FeMnCoNi in No. 47 / DFT (PBE) / density 7.985 g/cm³ / mean distance to the nearest neighbour 2.478 Å / lattice constant a 2.920 Å / lattice constant b 4.003 Å / lattice constant c 4.063 Å / mean distance from the Co site to its 12 nearest neighbours 2.610 Å
zinc-blende SiGe / RPBE / formation energy 0.04 eV per atom
B2 cobalt aluminide / DFT-LDA / density of states within about 0.2 eV of the Fermi level 0.408 states/eV per atom / mean Fermi velocity 3.334 10⁵ m/s
HfWTi2O8 in No. 115, (110) biaxial strain, ε = +2% / DFT (PBE) / magnetic moment 0.12 μB per atom
WMoS4 in P-6m2 / rev-vdW-DF2 / computed smallest direct gap 1.554 eV; vs expt.: Mo0.5W0.5S2 (alloy, P63/mmc): smallest direct gap = 1.86 eV (300 K, A exciton transition energy, exciton binding not added)
Tc2Al in No. 139 / PET-OMAD-S (machine-learned potential) / lowest optical phonon at the zone centre (negative if imaginary) 261.0 cm⁻¹
HgZnSe2 in No. 156 / DFT (PBEsol) / bulk modulus 56 GPa
Hf2GeSiO8 in Cmm2 / DFT (PBE) / electron effective mass 0.66 electron masses
WO3 (tungsten trioxide) in No. 113 / HSE06@PBE / computed smallest direct gap 2.714 eV; vs expt.: WO3 (P21/c): smallest direct gap = 3.5 eV (direct optical gap, photoelectrochemical)
Fe3Pt in No. 115 / DFT (PBEsol) / magnetic moment 0.00 μB per atom; vs expt.: Fe3Pt (Cu3Au (L1_2) type, ordered, Pm-3m): saturation moment per atom = 2.2 μB (extrapolated to 0 K, magnetization)
BaTe (barium telluride) in No. 225, at the lattice parameters of EuTe / DFT (PBE) / shear modulus (Hill average) 23.29 GPa / Young's modulus (Hill average) 63.38 GPa / elastic constant C11 192.3 GPa / elastic constant C12 17.71 GPa / elastic constant C44 5.29 GPa
Sc2Ge2Te5 in No. 156 / PET-OMAD-S (machine-learned potential) (remark: doubtful: it includes the strain energy of another functional's geometry) / energy relative to the P-3m1 order with 29% unlike pairs 5.038 meV/atom
Cr2WMoN4 in P-3m1, P3m1 order with 18% unlike pairs / DFT-LDA / density of states within about 0.4 eV of the Fermi level 0.630 states/eV per atom
FePt3B4 in No. 6 / DFT (PBEsol) / magnetic moment 0.09 μB per atom
Si3GeSn2 in Imm2, +1.6% uniaxial strain along [001] / SCAN / density of states within about 0.2 eV of the Fermi level 0.057 states/eV per atom / energy relative to the unstrained cell 1.881 meV/atom / uniaxial stress, positive in tension 1.439 GPa
HfZr2SiO8 in No. 166 / DFT (PBEsol) / electron effective mass 1.28 electron masses